Simulation summary

Within BEEF-vdW, a neutral Ti-on-Co antisite (site 2 of 4) in trigonal TiWCo₈Al₂ (space group P3m1) (36-atom cell) is found to have a density of states within about 0.4 eV of the Fermi level of 1.300 states/eV per atom, a spin polarisation near the Fermi level of -22.64 %, a net spin moment of the cell of 19.59 μB and a largest spin moment on one atom of 1.351 μB.
A Fe dopant on a Mo site in orthorhombic MoNi₂Si₃ (space group Pmc2₁) (1 in 4) was studied in r2SCAN, where its lattice constant a equals 3.404 Å, its lattice constant b equals 8.597 Å, its lattice constant c equals 5.163 Å, its mean distance from the doped site to its 10 nearest neighbours equals 2.552 Å and its change in volume per atom equals -1.457 %.
Within HSE06, TaVGe (space group P-62m) is found to have a magnetic moment of 0.45 μB/atom.
A Sn dopant on an As site (site 2 of 2) in orthorhombic Cs₂As₃ (space group Fmmm) (1 in 18) was studied in r2SCAN+rVV10 (remark: doubtful: it includes the strain energy of another functional's geometry), where its substitution energy equals 0.70 eV.
A neutral vacancy on the Ge sublattice in hexagonal GeSi₂ (space group P6₃/mmc) (36-atom cell) was studied in LDA (remark: doubtful: the moment doesn't fit the electron count, so bands are partly filled on this k-mesh), where its net spin moment of the cell equals 0.700 μB and its largest spin moment on one atom equals 0.252 μB.
Within HISS, hexagonal SrCuGe (space group P6₃/mmc) is found to have a theoretical band gap of 0.00 eV.
tetragonal FeCoNi₈ (space group P4/m) was studied in r2SCAN, where its magnetic moment equals 1.05 μB/atom.
orthorhombic Ca₃Pt₂Rh₂Ge₄ (space group Immm) was studied in HSE12s, where its density of states within about 0.4 eV of the Fermi level equals 0.321 states/eV per atom.
Within HISS, the (010) orthorhombic Lu₂S₂Te surface (space group Immm) (7.8 Å film) is found to have a theoretical band gap of 3.11 eV.
orthorhombic ScPt₂Si (space group Cmcm) was studied in PBEsol, where its density of states within about 0.4 eV of the Fermi level equals 0.298 states/eV per atom, its shear modulus (Hill average) equals 81.27 GPa, its Young's modulus (Hill average) equals 213.8 GPa, its Poisson's ratio (Hill average) equals 0.315, its longitudinal speed of sound in a polycrystal equals 4.944 km/s and its transverse speed of sound in a polycrystal equals 2.569 km/s.
the (101) tetragonal LaRhAsF surface (space group P4/nmm) (10.9 Å film) was studied in AM05, where its work function equals 3.53 eV.
rhombohedral MgNi₂Cu₃ (space group R3̄m) was studied in MACE-MPA-0 (machine-learned potential), where its elastic constant C44 equals 39.85 GPa, its Poisson's ratio (Hill average) equals 0.322, its longitudinal speed of sound in a polycrystal equals 5.005 km/s, its transverse speed of sound in a polycrystal equals 2.566 km/s and its elastic Debye temperature equals 370.4 K.
The (100) surface of SnTe5 (space group P2/m) (5.5 Å film) was studied in HSE06, where its ionization potential equals 5.85 eV.
the (001) tetragonal ZrTaSi surface (space group I4/mmm) (14.6 Å film) was studied in r2SCAN, where its work function equals 3.06 eV.
Within HSE06, the (001) surface plane of monoclinic strontium selenite (SrSeO₃) (space group P2₁/m) (18.7 Å film) is found to have a theoretical smallest direct gap of 5.191 eV.
Within PET-OMat-S (machine-learned potential), monoclinic K₂CdGeSe₂S₂ (space group C2) is found to have a shear modulus (Hill average) of 10.52 GPa, a Young's modulus (Hill average) of 27.09 GPa, a highest zone-centre vibration of the computed cell of 345.9 cm⁻¹, an energy of mixing from K2CdGeSe4 and K2CdGeS4 in the I-42m structure of 4.039 meV/atom, a Poisson's ratio (Hill average) of 0.287 and a longitudinal speed of sound in a polycrystal of 3.106 km/s.
Within HSE06, tetragonal SrTaNO₂ (space group I4cm) is found to have a volume of 13.2 Å³/atom.
Ta6VC7 (space group R-3m) was studied in PBEsol, where its density of states within about 0.4 eV of the Fermi level equals 0.350 states/eV per atom.
Within HISS, the (010) orthorhombic TlFeBr₃ surface (space group Pnma) (3.8 Å film) (remark: doubtful: it includes the strain energy of another functional's geometry) is found to have a surface energy of 0.07 J/m2.
monoclinic NbAlF₅ (space group C2/m) was studied in r2SCAN (remark: doubtful: a label or description may not fit the structure that was computed), where its lattice constant a equals 8.539 Å and its lattice constant c equals 3.402 Å.
orthorhombic Y₂CoAuC (space group Cmmm) was studied in r2SCAN, where its density of states within about 0.4 eV of the Fermi level equals 0.433 states/eV per atom.
the (001) monoclinic Fe₂IrRh₆ surface (space group C2/m) (12.9 Å film) was studied in BEEF-vdW, where its magnetic moment equals 0.69 μB/atom.
the (0001) rhombohedral Ni₃Au₂In₂ surface (space group R3̄m) (20.0 Å film) was studied in LDA (remark: doubtful: it includes the strain energy of another functional's geometry), where its surface energy equals 1.41 J/m2.
Within MS-B86bl, monoclinic As₃S₂ (space group C2/m) is found to have a density of states within about 0.4 eV of the Fermi level of 0.367 states/eV per atom.